Relaxed structures from a DFT study of the reaction O-H* + O-Al(acac)2* → (O)2Al(acac)* + Hacac (later ligand exchange; following O-H* + Al(acac)3 → O-Al(acac)2* + Hacac; the grafted Al is bonded to one O and two OH of the surface) on hydroxylated α-Al2O3(0001), with 15.3 bridging OH per nm²

They can include metastable forms, forms that only their symmetry keeps from distorting, and reference structures, such as a clean host or a free molecule. Many lattices were held, and may come from another functional. Learned potentials proposed many of the starting structures, and made any amorphous part.

A slab (50 Al, 10 C, 34 H and 88 O atoms), relaxed in r2SCAN+rVV10 with the first 35 atoms held:
182
Lattice="12.5758 0 0 -6.2879 10.891 0 0 0 25" pbc="T T F"
Al 0.001 0 6
Al 8.085 1.556 6
Al 3.594 3.112 6
Al -0.897 4.668 6
Al 7.187 6.224 6
Al 2.696 7.78 6
Al -1.796 9.335 6
O 11.002 0.59 6.137
O 1.299 1.069 6.137
O 3.871 1.453 6.137
O 6.511 2.146 6.137
O 9.383 2.625 6.137
O -0.621 3.009 6.137
O 2.019 3.702 6.137
O 4.892 4.181 6.137
O 7.464 4.565 6.137
O -2.472 5.258 6.137
O 0.401 5.737 6.137
O 2.972 6.121 6.137
O 5.612 6.814 6.137
O -4.091 7.293 6.137
O -1.519 7.677 6.137
O 1.121 8.369 6.137
O 3.994 8.848 6.137
O 6.565 9.233 6.137
O -3.37 9.925 6.137
O -0.498 10.404 6.137
O 2.074 10.789 6.137
Al 5.391 1.038 7.002
Al 0.899 2.594 7.002
Al 8.984 4.149 7.002
Al 4.492 5.705 7.002
Al 0.001 7.261 7.002
Al -4.491 8.817 7.002
Al 3.594 10.373 7.002
Al 2.696 0.52 7.28
Al 10.78 2.075 7.278
Al 6.288 3.631 7.278
Al 1.799 5.186 7.281
Al -2.694 6.742 7.277
Al 5.389 8.299 7.279
Al 0.9 9.854 7.277
O 4.277 0.067 8.278
O 6.789 0.559 8.275
O 9.599 0.932 8.277
O -0.217 1.622 8.278
O 2.295 2.118 8.285
O 5.108 2.489 8.279
O 7.87 3.179 8.277
O 10.381 3.672 8.275
O 0.619 4.041 8.281
O 3.376 4.73 8.281
O 5.886 5.223 8.275
O 8.699 5.6 8.273
O -1.113 6.29 8.279
O 1.398 6.78 8.278
O 4.204 7.152 8.279
O 6.971 7.848 8.276
O -3.091 8.339 8.275
O -0.281 8.711 8.274
O 2.479 9.402 8.276
O 4.991 9.894 8.277
O -4.773 10.268 8.278
Al 8.087 1.555 9.146
Al -0.894 4.666 9.148
Al 7.182 6.222 9.14
Al -1.79 9.333 9.142
Al 0 0.002 9.15
Al 3.597 3.111 9.162
Al 2.693 7.778 9.153
Al 5.389 1.043 9.605
Al 0.899 2.601 9.613
Al 8.979 4.152 9.601
Al 4.482 5.703 9.612
Al 0.007 7.251 9.61
Al -4.495 8.819 9.602
Al 3.591 10.368 9.604
O 5.803 6.707 10.449
O 8.364 0.123 10.462
O 11.182 0.473 10.469
O 1.104 0.962 10.46
O 3.867 1.679 10.454
O 6.7 2.035 10.46
O 9.196 2.522 10.457
O -0.631 3.226 10.456
O 2.206 3.597 10.499
O 4.692 4.079 10.473
O 7.463 4.792 10.452
O -2.291 5.148 10.458
O 0.208 5.618 10.463
O 2.963 6.318 10.476
O 8.309 7.189 10.452
O -1.51 7.905 10.461
O 1.309 8.259 10.455
O 3.801 8.737 10.452
O 6.562 9.456 10.46
O -3.182 9.812 10.459
O -0.679 10.305 10.463
Al 2.693 0.52 11.361
Al 10.775 2.07 11.373
Al 6.288 3.638 11.387
Al 1.792 5.17 11.445
Al -2.686 6.748 11.373
Al 5.382 8.291 11.387
Al 0.911 9.845 11.372
Al 12.55 0.002 11.722
Al 8.06 1.586 11.71
Al 3.575 3.152 11.746
Al -0.936 4.689 11.707
Al 7.19 6.249 11.697
Al 2.694 7.769 11.718
Al -1.813 9.36 11.705
O 5.137 2.64 12.531
O 6.028 5.147 12.543
O 1.505 6.676 12.546
O 6.972 0.433 12.635
H 4.808 0.633 12.59
O 9.599 1.113 12.576
O -0.415 1.542 12.618
O 2.442 1.975 12.587
H 0.341 2.158 12.583
O 7.655 3.104 12.619
O 10.52 3.552 12.603
O 0.576 4.208 12.571
O 8.72 5.769 12.552
O -1.324 6.216 12.621
H 4.45 6.411 12.589
H -0.551 6.809 12.622
O 4.234 7.359 12.592
O 6.796 7.777 12.598
O -2.928 8.228 12.61
H 7.541 8.405 12.593
O -0.278 8.905 12.587
O 2.291 9.309 12.611
O 5.115 9.772 12.586
H 3.071 9.895 12.628
O -4.764 10.425 12.557
O -2.214 10.884 12.616
H 8.395 3.735 12.65
O 3.152 4.595 12.777
H 7.485 0.116 13.386
H 2.8 1.633 13.411
H -1.632 3.285 13.423
H -2.487 7.91 13.403
H 5.378 9.392 13.428
H 9.722 1.467 13.458
H 5.331 2.831 13.452
H 0.715 4.356 13.51
H 6.173 4.96 13.474
H 8.892 6.014 13.461
H 1.649 6.523 13.487
H -0.194 9.313 13.451
H -4.582 10.672 13.464
Al 3.307 4.642 14.507
H 6.905 7.294 14.708
H 1.69 8.786 14.677
H 5.489 0.819 14.791
H -0.262 1.872 14.782
O 4.888 5.475 15.046
O 4.265 3.131 15.089
O 1.75 3.775 15.147
O 2.393 6.16 15.087
C 3.905 1.991 15.55
C 1.542 2.591 15.575
C 5.128 6.62 15.562
C 2.797 7.28 15.579
C 6.566 6.98 15.708
C 1.764 8.348 15.686
C 5.005 1.003 15.758
C 2.575 1.673 15.817
C 0.119 2.19 15.766
C 4.123 7.523 15.913
H 7.145 6.104 16.011
H 0.796 7.92 15.954
H -0.47 3.043 16.109
H 4.643 0.06 16.166
H 2.332 0.693 16.207
H 4.395 8.483 16.334
H 5.758 1.438 16.422
H 6.718 7.801 16.411
H 2.053 9.132 16.386
H 0.019 1.352 16.457

A slab (50 Al, 10 C, 34 H and 88 O atoms), relaxed in r2SCAN+rVV10 with the first 35 atoms held:
182
Lattice="12.5758 0 0 -6.2879 10.891 0 0 0 25" pbc="T T F"
Al 0.001 0 6
Al 8.085 1.556 6
Al 3.594 3.112 6
Al -0.897 4.668 6
Al 7.187 6.224 6
Al 2.696 7.78 6
Al -1.796 9.335 6
O 11.002 0.59 6.137
O 1.299 1.069 6.137
O 3.871 1.453 6.137
O 6.511 2.146 6.137
O 9.383 2.625 6.137
O -0.621 3.009 6.137
O 2.019 3.702 6.137
O 4.892 4.181 6.137
O 7.464 4.565 6.137
O -2.472 5.258 6.137
O 0.401 5.737 6.137
O 2.972 6.121 6.137
O 5.612 6.814 6.137
O -4.091 7.293 6.137
O -1.519 7.677 6.137
O 1.121 8.369 6.137
O 3.994 8.848 6.137
O 6.565 9.233 6.137
O -3.37 9.925 6.137
O -0.498 10.404 6.137
O 2.074 10.789 6.137
Al 5.391 1.038 7.002
Al 0.899 2.594 7.002
Al 8.984 4.149 7.002
Al 4.492 5.705 7.002
Al 0.001 7.261 7.002
Al -4.491 8.817 7.002
Al 3.594 10.373 7.002
Al 2.696 0.52 7.28
Al 10.78 2.075 7.278
Al 6.288 3.631 7.277
Al 1.799 5.186 7.281
Al -2.693 6.742 7.277
Al 5.389 8.299 7.279
Al 0.9 9.854 7.277
O 4.277 0.066 8.277
O 6.789 0.559 8.275
O 9.599 0.932 8.277
O -0.217 1.622 8.277
O 2.295 2.118 8.285
O 5.108 2.489 8.279
O 7.87 3.179 8.276
O 10.381 3.672 8.274
O 0.619 4.042 8.28
O 3.376 4.73 8.281
O 5.886 5.224 8.275
O 8.699 5.601 8.273
O -1.113 6.29 8.278
O 1.398 6.78 8.278
O 4.204 7.152 8.279
O 6.972 7.847 8.275
O -3.091 8.339 8.275
O -0.281 8.711 8.274
O 2.479 9.402 8.276
O 4.991 9.894 8.276
O -4.774 10.268 8.278
Al 0 0.001 9.15
Al 8.087 1.555 9.146
Al -0.894 4.666 9.148
Al 7.183 6.222 9.14
Al -1.789 9.333 9.142
Al 3.597 3.111 9.162
Al 2.693 7.778 9.153
Al 5.389 1.043 9.605
Al 0.899 2.6 9.613
Al 8.98 4.152 9.601
Al 4.482 5.704 9.611
Al 0.007 7.251 9.61
Al -4.495 8.82 9.601
Al 3.59 10.368 9.605
O 5.803 6.707 10.449
O 8.364 0.123 10.462
O 11.182 0.473 10.468
O 1.104 0.962 10.46
O 3.867 1.678 10.453
O 6.7 2.034 10.46
O 9.196 2.522 10.457
O -0.631 3.226 10.455
O 2.206 3.597 10.498
O 4.692 4.079 10.472
O 7.463 4.792 10.451
O -2.292 5.148 10.458
O 0.208 5.618 10.463
O 2.962 6.318 10.476
O 8.309 7.189 10.452
O -1.51 7.905 10.461
O 1.308 8.259 10.456
O 3.801 8.736 10.452
O 6.562 9.456 10.459
O -3.183 9.812 10.459
O -0.679 10.305 10.463
Al 2.693 0.52 11.361
Al 10.775 2.069 11.373
Al 6.288 3.638 11.385
Al 1.792 5.171 11.446
Al -2.686 6.748 11.373
Al 5.382 8.291 11.386
Al 0.911 9.845 11.372
Al 12.55 0.002 11.722
Al 8.06 1.586 11.71
Al 3.575 3.152 11.745
Al -0.937 4.69 11.707
Al 7.19 6.249 11.696
Al 2.695 7.769 11.719
Al -1.813 9.36 11.704
O 5.136 2.64 12.53
O 6.028 5.147 12.542
O 1.505 6.676 12.547
O 6.974 0.433 12.638
H 4.807 0.634 12.592
O 9.6 1.114 12.576
O -0.415 1.541 12.617
O 2.44 1.976 12.584
H 0.341 2.158 12.584
O 7.655 3.104 12.619
O 10.52 3.552 12.602
H 8.396 3.735 12.65
O 0.575 4.208 12.572
O 8.72 5.769 12.552
O -1.325 6.216 12.619
H 4.452 6.41 12.589
H -0.551 6.809 12.625
O 4.235 7.358 12.592
O 6.797 7.777 12.597
O -2.929 8.228 12.61
H 7.542 8.405 12.594
O -0.28 8.908 12.592
O 2.292 9.308 12.611
O 5.115 9.772 12.585
H 3.072 9.894 12.629
O -4.765 10.425 12.558
O -2.215 10.884 12.616
O 3.151 4.594 12.776
H 7.494 0.111 13.382
H 2.793 1.634 13.41
H -1.633 3.287 13.423
H -2.485 7.91 13.402
H -0.207 9.339 13.446
H 5.374 9.392 13.428
H 9.724 1.47 13.457
H 5.324 2.834 13.452
H 0.708 4.363 13.511
H 6.181 4.953 13.47
H 8.89 6.016 13.461
H 1.653 6.523 13.488
H -4.585 10.674 13.466
Al 3.304 4.635 14.506
H 6.916 7.281 14.694
H 1.647 8.746 14.691
H 5.524 0.866 14.798
H -0.277 1.834 14.791
O 4.893 5.452 15.046
O 4.246 3.113 15.083
O 1.74 3.783 15.147
O 2.405 6.161 15.088
C 3.875 1.97 15.529
C 1.519 2.598 15.565
C 5.147 6.598 15.553
C 2.821 7.277 15.579
C 4.967 0.974 15.736
C 6.588 6.945 15.691
C 1.79 8.344 15.706
C 2.541 1.663 15.792
C 0.092 2.211 15.76
C 4.15 7.512 15.902
H 4.585 0.001 16.046
H -0.499 3.085 16.041
H 7.164 6.058 15.966
H 0.844 7.919 16.051
H 2.286 0.682 16.172
H 4.432 8.47 16.321
H 6.754 7.749 16.409
H 2.113 9.155 16.36
H -0.021 1.418 16.501
H 5.662 1.359 16.488

A slab (50 Al, 10 C, 34 H and 88 O atoms), relaxed in r2SCAN+rVV10 with the first 35 atoms held:
182
Lattice="12.5758 0 0 -6.2879 10.891 0 0 0 25" pbc="T T F"
Al 0.001 0 6
Al 8.085 1.556 6
Al 3.594 3.112 6
Al -0.897 4.668 6
Al 7.187 6.224 6
Al 2.696 7.78 6
Al -1.796 9.335 6
O 11.002 0.59 6.137
O 1.299 1.069 6.137
O 3.871 1.453 6.137
O 6.511 2.146 6.137
O 9.383 2.625 6.137
O -0.621 3.009 6.137
O 2.019 3.702 6.137
O 4.892 4.181 6.137
O 7.464 4.565 6.137
O -2.472 5.258 6.137
O 0.401 5.737 6.137
O 2.972 6.121 6.137
O 5.612 6.814 6.137
O -4.091 7.293 6.137
O -1.519 7.677 6.137
O 1.121 8.369 6.137
O 3.994 8.848 6.137
O 6.565 9.233 6.137
O -3.37 9.925 6.137
O -0.498 10.404 6.137
O 2.074 10.789 6.137
Al 5.391 1.038 7.002
Al 0.899 2.594 7.002
Al 8.984 4.149 7.002
Al 4.492 5.705 7.002
Al 0.001 7.261 7.002
Al -4.491 8.817 7.002
Al 3.594 10.373 7.002
Al 2.697 0.519 7.279
Al 10.78 2.076 7.279
Al 6.289 3.631 7.279
Al 1.798 5.188 7.28
Al -2.694 6.742 7.279
Al 5.39 8.297 7.278
Al 0.899 9.854 7.278
O 4.275 0.067 8.279
O 6.787 0.559 8.276
O 9.599 0.932 8.277
O -0.216 1.623 8.277
O 2.293 2.119 8.284
O 5.106 2.488 8.279
O 7.872 3.177 8.277
O 10.385 3.671 8.278
O 0.617 4.043 8.282
O 3.375 4.733 8.278
O 5.887 5.223 8.275
O 8.701 5.598 8.278
O -1.114 6.291 8.28
O 1.397 6.782 8.275
O 4.205 7.153 8.275
O 6.974 7.844 8.276
O -3.092 8.337 8.276
O -0.283 8.712 8.275
O 2.481 9.403 8.274
O 4.992 9.894 8.274
O -4.773 10.267 8.276
Al 0.001 0.001 9.14
Al 8.085 1.555 9.147
Al 2.693 7.778 9.147
Al -1.792 9.333 9.147
Al 3.596 3.115 9.152
Al -0.894 4.671 9.154
Al 7.185 6.216 9.152
Al 5.386 1.044 9.609
Al 0.902 2.602 9.607
Al 8.983 4.148 9.608
Al 4.483 5.707 9.607
Al 0.004 7.259 9.611
Al -4.492 8.807 9.601
Al 3.589 10.371 9.601
O 5.803 6.705 10.442
O 1.309 8.271 10.45
O 3.809 8.74 10.449
O 8.365 0.124 10.459
O 11.184 0.471 10.464
O 1.099 0.959 10.461
O 3.851 1.678 10.452
O 6.699 2.034 10.461
O 9.206 2.519 10.461
O -0.613 3.218 10.47
O 2.2 3.61 10.495
O 4.69 4.077 10.464
O 7.464 4.78 10.461
O -2.281 5.135 10.468
O 0.215 5.629 10.465
O 2.966 6.337 10.465
O 8.302 7.18 10.463
O -1.516 7.905 10.463
O 6.561 9.448 10.451
O -3.186 9.808 10.456
O -0.687 10.306 10.466
Al 2.687 0.51 11.359
Al 10.785 2.069 11.381
Al 6.279 3.627 11.411
Al 1.816 5.213 11.446
Al -2.691 6.735 11.377
Al 5.393 8.281 11.371
Al 0.904 9.855 11.38
Al 8.069 1.581 11.707
Al 3.576 3.145 11.716
Al -0.894 4.678 11.718
Al 7.166 6.214 11.722
Al 2.688 7.804 11.71
Al -1.82 9.366 11.715
Al 6.25 10.863 11.701
O 5.104 2.607 12.528
O 4.237 7.321 12.513
O -4.771 10.417 12.54
O 4.039 0.001 12.615
O 6.963 0.443 12.618
H 4.77 0.647 12.648
O 9.612 1.112 12.574
O -0.418 1.484 12.645
H 0.442 1.928 12.607
O 2.364 2.009 12.563
O 7.665 3.098 12.611
O -1.997 3.541 12.629
O 0.628 4.329 12.647
O 6.031 5.101 12.591
H 5.125 5.455 12.558
O 8.715 5.75 12.557
O -1.305 6.222 12.602
O 1.534 6.709 12.55
H -0.547 6.836 12.567
O 6.78 7.757 12.611
O -2.941 8.223 12.608
H 7.546 8.36 12.601
O -0.284 8.901 12.58
O 2.281 9.323 12.619
O 5.124 9.757 12.59
H 3.041 9.933 12.64
H 8.382 3.755 12.651
H 1.033 3.463 12.761
O 3.184 4.582 12.755
H 7.413 0.131 13.409
H 5.231 2.871 13.447
H -1.539 3.277 13.434
H -2.524 7.922 13.42
H 5.47 9.453 13.431
H -4.529 10.588 13.45
H 9.746 1.452 13.46
H 2.675 1.802 13.453
H 8.822 5.988 13.478
H 1.613 6.534 13.494
H 4.301 7.392 13.468
H -0.138 9.235 13.466
Al 3.246 4.641 14.495
H 7.263 2.736 14.74
H -0.869 6.436 14.735
H 6.295 8.034 14.837
H 0.352 1.128 14.855
O 4.174 6.191 15.026
O 2.365 3.088 15.113
O 4.744 3.67 15.054
O 1.78 5.622 15.109
C 1.2 2.905 15.608
C 5.854 4.006 15.604
C 0.64 5.269 15.579
C 5.307 6.362 15.599
C 6.858 2.917 15.749
C -0.376 6.348 15.716
C 0.781 1.483 15.804
C 5.755 7.778 15.762
C 0.325 3.95 15.903
H 0.108 7.299 15.948
H 4.895 8.442 15.871
C 6.141 5.314 15.981
H 1.647 0.867 16.054
H 6.371 1.999 16.088
H -0.647 3.726 16.324
H 7.672 3.192 16.419
H 7.09 5.537 16.452
H -1.133 6.107 16.465
H 0.013 1.385 16.573
H 6.441 7.898 16.602

A slab (50 Al, 10 C, 34 H and 88 O atoms), relaxed in r2SCAN+rVV10 with the first 35 atoms held:
182
Lattice="12.5758 0 0 -6.2879 10.891 0 0 0 25" pbc="T T F"
Al 0.001 0 6
Al 8.085 1.556 6
Al 3.594 3.112 6
Al -0.897 4.668 6
Al 7.187 6.224 6
Al 2.696 7.78 6
Al -1.796 9.335 6
O 11.002 0.59 6.137
O 1.299 1.069 6.137
O 3.871 1.453 6.137
O 6.511 2.146 6.137
O 9.383 2.625 6.137
O -0.621 3.009 6.137
O 2.019 3.702 6.137
O 4.892 4.181 6.137
O 7.464 4.565 6.137
O -2.472 5.258 6.137
O 0.401 5.737 6.137
O 2.972 6.121 6.137
O 5.612 6.814 6.137
O -4.091 7.293 6.137
O -1.519 7.677 6.137
O 1.121 8.369 6.137
O 3.994 8.848 6.137
O 6.565 9.233 6.137
O -3.37 9.925 6.137
O -0.498 10.404 6.137
O 2.074 10.788 6.137
Al 5.39 1.038 7.002
Al 0.899 2.594 7.002
Al 8.984 4.149 7.002
Al 4.492 5.705 7.002
Al 0.001 7.261 7.002
Al -4.49 8.817 7.002
Al 3.594 10.373 7.002
Al 2.695 0.516 7.279
Al 10.778 2.073 7.281
Al 6.291 3.63 7.278
Al 1.797 5.191 7.274
Al -2.695 6.744 7.278
Al 5.391 8.297 7.279
Al 0.9 9.855 7.279
O 4.273 0.07 8.283
O 6.786 0.559 8.28
O 9.6 0.932 8.28
O -0.216 1.622 8.286
O 2.293 2.115 8.281
O 5.107 2.486 8.278
O 7.872 3.175 8.282
O 10.385 3.666 8.281
O 0.612 4.041 8.28
O 3.378 4.729 8.267
O 5.893 5.222 8.274
O 8.703 5.595 8.28
O -1.12 6.293 8.273
O 1.396 6.785 8.273
O 4.214 7.157 8.265
O 6.977 7.845 8.276
O -3.094 8.34 8.275
O -0.287 8.716 8.276
O 2.479 9.404 8.277
O 4.991 9.894 8.277
O -4.775 10.269 8.28
Al 3.599 3.114 9.134
Al -0.907 4.672 9.142
Al 8.088 1.552 9.158
Al 7.195 6.22 9.155
Al 2.705 7.786 9.157
Al -1.801 9.336 9.155
Al 6.285 10.883 9.153
Al 5.391 1.038 9.614
Al 0.892 2.585 9.597
Al 8.976 4.143 9.619
Al 4.515 5.707 9.59
Al -0.01 7.284 9.598
Al -4.495 8.807 9.609
Al 3.588 10.365 9.616
O 0.194 5.628 10.426
O 2.99 6.345 10.4
O 5.813 6.702 10.438
O 8.362 0.124 10.464
O 11.185 0.471 10.476
O 1.101 0.96 10.474
O 3.849 1.68 10.463
O 6.691 2.035 10.47
O 9.208 2.518 10.474
O -0.597 3.223 10.498
O 2.193 3.61 10.464
O 4.69 4.072 10.457
O 7.458 4.781 10.467
O -2.282 5.13 10.471
O 8.308 7.181 10.465
O -1.526 7.905 10.456
O 1.306 8.255 10.457
O 3.798 8.736 10.464
O 6.557 9.444 10.46
O -3.188 9.81 10.464
O -0.69 10.299 10.469
Al 1.796 5.27 11.232
Al 2.683 0.507 11.371
Al 10.788 2.064 11.409
Al 6.284 3.619 11.427
Al -2.683 6.738 11.386
Al 5.374 8.265 11.389
Al 0.906 9.851 11.391
Al 8.066 1.577 11.728
Al 3.589 3.127 11.688
Al -0.894 4.68 11.717
Al 7.165 6.222 11.723
Al -1.814 9.369 11.73
Al 6.242 10.848 11.721
Al 2.641 7.766 11.768
O 6.001 5.117 12.547
O 4.223 7.302 12.512
O -4.764 10.439 12.548
O 4.036 0.014 12.618
O 6.932 0.444 12.593
O 9.61 1.11 12.58
O 2.355 2.072 12.581
O 5.077 2.665 12.587
O 7.656 3.088 12.628
H 1.072 3.412 12.639
O -1.965 3.543 12.641
O 0.718 4.319 12.647
O 3.186 4.662 12.641
H 3.978 5.246 12.635
O 8.717 5.76 12.565
O -1.289 6.207 12.593
O 1.605 6.569 12.573
H -0.521 6.809 12.63
O 6.769 7.747 12.621
O -2.929 8.223 12.619
H 7.529 8.354 12.627
O -0.273 8.878 12.553
O 2.256 9.309 12.633
O 5.12 9.738 12.604
H 4.782 0.641 12.666
O -0.43 1.461 12.674
H 0.437 1.886 12.703
H 8.372 3.744 12.68
H 3.03 9.899 12.667
H 7.277 0.166 13.445
H -2.509 7.936 13.435
H 5.454 9.412 13.443
H 9.745 1.402 13.483
H 2.688 1.889 13.468
H 5.195 2.974 13.5
H -1.566 3.298 13.484
H 5.99 4.933 13.496
H 8.805 6.033 13.479
H 4.318 7.27 13.468
H -0.025 8.976 13.472
H -4.511 10.532 13.465
Al 1.89 5.399 13.9
O 1.953 3.785 14.926
H -2.185 6.215 14.95
O 3.185 6.234 14.888
O 5.13 4.12 14.967
O 0.454 5.983 14.962
H 0.699 1.185 15.066
C 0.962 3.234 15.506
C -0.427 5.251 15.517
C -0.25 3.885 15.77
C 1.122 1.79 15.879
C -1.703 5.935 15.892
H 2.181 1.546 15.989
C 4.966 4.257 16.189
C 3.444 6.249 16.157
H -1.038 3.338 16.273
H -1.482 6.857 16.436
H -2.372 5.303 16.476
H 3.105 8.318 16.481
H 6.347 2.671 16.614
H 0.58 1.536 16.791
C 4.254 5.339 16.804
H 1.708 7.302 16.779
C 2.792 7.364 16.92
C 5.54 3.205 17.116
H 4.75 2.486 17.361
H 4.333 5.432 17.882
H 3.035 7.352 17.982
H 5.891 3.632 18.058

A slab (50 Al, 10 C, 34 H and 88 O atoms), relaxed in r2SCAN+rVV10 with the first 35 atoms held:
182
Lattice="12.5758 0 0 -6.2879 10.891 0 0 0 25" pbc="T T F"
Al 0.001 0 6
Al 8.085 1.556 6
Al 3.594 3.112 6
Al -0.897 4.668 6
Al 7.187 6.224 6
Al 2.696 7.78 6
Al -1.796 9.335 6
O 11.002 0.59 6.137
O 1.299 1.069 6.137
O 3.871 1.453 6.137
O 6.511 2.146 6.137
O 9.383 2.625 6.137
O -0.621 3.009 6.137
O 2.019 3.702 6.137
O 4.892 4.181 6.137
O 7.464 4.565 6.137
O -2.472 5.258 6.137
O 0.401 5.737 6.137
O 2.972 6.121 6.137
O 5.612 6.814 6.137
O -4.091 7.293 6.137
O -1.519 7.677 6.137
O 1.121 8.369 6.137
O 3.994 8.848 6.137
O 6.565 9.233 6.137
O -3.37 9.925 6.137
O -0.498 10.404 6.137
O 2.074 10.788 6.137
Al 5.39 1.038 7.002
Al 0.899 2.594 7.002
Al 8.984 4.149 7.002
Al 4.492 5.705 7.002
Al 0.001 7.261 7.002
Al -4.49 8.817 7.002
Al 3.594 10.373 7.002
Al 2.695 0.517 7.282
Al 10.778 2.071 7.279
Al 6.291 3.628 7.277
Al 1.799 5.191 7.275
Al -2.696 6.744 7.273
Al 5.39 8.298 7.279
Al 0.901 9.855 7.279
O 4.273 0.073 8.287
O 6.786 0.558 8.279
O 9.6 0.93 8.28
O -0.215 1.623 8.286
O 2.293 2.121 8.294
O 5.108 2.487 8.284
O 7.872 3.172 8.281
O 10.383 3.663 8.277
O 0.615 4.042 8.286
O 3.378 4.725 8.275
O 5.892 5.218 8.275
O 8.704 5.594 8.272
O -1.121 6.294 8.266
O 1.399 6.784 8.276
O 4.212 7.153 8.267
O 6.976 7.845 8.274
O -3.093 8.343 8.272
O -0.286 8.717 8.276
O 2.477 9.403 8.277
O 4.992 9.895 8.276
O -4.774 10.271 8.279
Al -0.913 4.672 9.133
Al 7.197 6.22 9.144
Al 8.088 1.547 9.158
Al 3.605 3.112 9.154
Al 2.706 7.789 9.166
Al -1.802 9.338 9.154
Al 6.286 10.886 9.156
Al 5.389 1.036 9.62
Al 0.893 2.585 9.605
Al 8.976 4.136 9.612
Al 4.516 5.702 9.591
Al -0.011 7.291 9.59
Al -4.493 8.812 9.605
Al 3.59 10.363 9.616
O 0.172 5.635 10.411
O 2.996 6.326 10.414
O 5.815 6.701 10.434
O 8.317 7.18 10.448
O 8.362 0.117 10.466
O 11.185 0.469 10.477
O 1.102 0.961 10.477
O 3.85 1.685 10.476
O 6.693 2.033 10.469
O 9.206 2.513 10.473
O -0.604 3.222 10.492
O 2.199 3.629 10.504
O 4.682 4.074 10.478
O 7.464 4.782 10.452
O -2.289 5.13 10.46
O -1.524 7.906 10.451
O 1.312 8.233 10.467
O 3.799 8.732 10.455
O 6.56 9.449 10.452
O -3.185 9.81 10.463
O -0.681 10.295 10.472
Al 1.75 5.285 11.201
Al 2.682 0.501 11.386
Al 10.785 2.056 11.413
Al 6.287 3.629 11.402
Al -2.679 6.74 11.376
Al 5.381 8.275 11.382
Al 0.923 9.831 11.395
Al 8.062 1.575 11.73
Al 3.584 3.126 11.734
Al -0.92 4.673 11.706
Al 7.189 6.238 11.701
Al -1.804 9.365 11.727
Al 6.24 10.842 11.729
Al 2.682 7.725 11.79
O 6.006 5.144 12.525
O -4.768 10.421 12.548
O 4.045 0 12.62
O 6.945 0.427 12.601
O 9.604 1.108 12.582
O 2.342 2.029 12.576
O 5.108 2.658 12.586
O 7.653 3.102 12.617
H 1.045 3.398 12.596
O -1.987 3.541 12.628
O 0.697 4.307 12.606
O 8.722 5.759 12.559
O -1.296 6.201 12.58
O 1.652 6.508 12.58
H -0.539 6.814 12.634
O 4.266 7.359 12.573
O 6.797 7.76 12.589
O -2.922 8.219 12.609
H 7.549 8.374 12.603
O -0.264 8.859 12.555
O 2.277 9.283 12.628
O 5.107 9.735 12.59
H 4.79 0.627 12.67
O -0.437 1.457 12.674
H 0.433 1.875 12.718
H 8.384 3.741 12.663
H 4.557 6.44 12.662
H 3.057 9.867 12.654
O 3.192 4.498 12.905
H 3.988 4.685 13.438
H -2.511 7.94 13.431
H 5.375 9.335 13.423
H 7.302 0.16 13.452
H 9.756 1.377 13.489
H 2.618 1.897 13.492
H 5.292 2.912 13.501
H -1.627 3.34 13.5
H 6.117 4.881 13.452
H 8.809 6.062 13.464
H -0.042 8.995 13.477
H -4.537 10.528 13.471
Al 1.781 5.318 13.935
H 2.974 8.624 14.828
O 0.339 6.004 14.91
O 1.662 3.683 14.952
O 5.287 4.38 14.96
O 3.031 5.983 15.046
H -2.31 6.442 15.022
H 0.38 1.18 15.08
C 0.627 3.228 15.534
H 7.79 4.673 15.455
C -0.58 5.361 15.508
C 3.805 6.836 15.586
C 5.756 5.298 15.681
C -0.527 3.987 15.778
C 3.244 8.208 15.806
C 0.674 1.786 15.947
C -1.768 6.167 15.933
C 5.105 6.521 15.974
H 1.692 1.515 16.233
C 7.146 5.083 16.241
H -1.351 3.529 16.311
H 3.944 8.873 16.314
H -1.434 7.093 16.407
H 2.319 8.131 16.387
H 5.666 7.278 16.508
H -2.438 5.623 16.597
H 7.585 5.991 16.657
H -0.017 1.564 16.76
H 7.091 4.325 17.03
